DFT results

Ga₃Cd₃Sb₃Se₂S (Cm, no. 8) was studied in DFT-PBEsol (remark: doubtful: it relaxed to a cell whose proportions differ from the given one's by over 8%), where its shear modulus (Hill average) equals 23.97 GPa, its Young's modulus (Hill average) equals 62.43 GPa, its highest zone-centre vibration of the computed cell equals 294.8 cm⁻¹, its energy of mixing from CdGaSbSe and CdGaSbS in the R3m structure equals -0.316 meV/atom, its Poisson's ratio (Hill average) equals 0.302 and its longitudinal speed of sound in a polycrystal equals 3.921 km/s. Within PET-MAD-S 1.6 (machine-learned potential), NbWCSi (Pmm2, no. 25) is found to have a shear modulus (Hill average) of 99.60 GPa, a Young's modulus (Hill average) of 261.4 GPa, a Poisson's ratio (Hill average) of 0.312, a longitudinal speed of sound in a polycrystal of 6.147 km/s, a transverse speed of sound in a polycrystal of 3.210 km/s and an elastic Debye temperature of 447.9 K.